First-principles data

compound & space group & case & functional & remark & result \\
\hline
CdHgC$_{2}$S$_{6}$ & R$\bar{3}$ & - & r2SCAN meta-GGA & - & average volume per atom 20.5 Å^3/atom \\
barium germanate & Amm2 & - & DFT (PBE) & - & hole effective mass m$_{h}$* harmonically averaged over directions 1.732 mₑ; modulus of rigidity (Hill average) 29.61 GPa; VRH Young's modulus 76.29 GPa; Poisson's ratio ν$_{H}$ in the Hill approximation 0.288; aggregate compressional wave velocity V$_{P}$ 4.191 km s⁻¹ \\
Li2PNO2 & Cmc21 & - & r2SCAN meta-GGA & without LO-TO splitting & highest optical phonon frequency at Γ 1109 cm-1 \\
CdMn$_{2}$ZnS$_{4}$ & Pm & - & DFT (PBE) & not the ground state & mean distance between the sulfur site and the 4 closest atoms 2.450 Å \\
TiSn$_{3}$S$_{4}$Te$_{4}$ & R3m & -2.4% biaxial strain in the (0001) plane & DFT (PBEsol) & - & calculated band-gap energy 0.00 eV \\
Ca2Mn6AsP4 & I4mm & - & DFT (PBE) & - & average volume per atom 15.0 Å^3/atom \\
L10 iron palladium & - & - & DFT (PBEsol) & - & formation energy per atom -0.03 eV/atom \\
niobium arsenide & I4$_{1}$md & on the lattice of NbP & DFT (PBE) & - & avg. NN distance r$_{NN}$ 2.544 Å; mean distance between the arsenic site and the 6 closest atoms 2.545 Å \\